DFT results

1. AuZn4 [I4/mmm]: r2SCAN+SOC volume per atom 15.0 A^3/atom
2. cadmium metatantalate [Imm2, orthorhombic], in the ZnTa2O6 lattice: HSE06 hybrid DFT calculated energy band gap 4.41 eV
3. SnTaNbS6 [Cm, monoclinic]: r2SCAN meta-GGA hole conductivity effective mass (directional harmonic mean) 0.217 mₑ
4. Cd2Zn4SeS5 [P1, triclinic]: r2SCAN meta-GGA electron band mass 0.17 mₑ